DFT results

compound  symmetry  system  method  remark  energy relative to the Pm order with 38% unlike pairs [meV/atom]
Mg1 O4 Zn3  Pm, monoclinic  Pm configuration, 42% heteroatomic pairs  PBE+D3(BJ)  doubtful: it includes the strain energy of another functional's geometry  -0.855
Ga3AlN4  Pm  Pm order with 33% unlike pairs  r²SCAN  doubtful: it includes the strain energy of another functional's geometry  0.627